{"formula": "SrAg3Ga", "sg": "I4mm", "xc": "WC", "DOS within ~0.2 eV of E_F [states/eV per atom]": 0.462}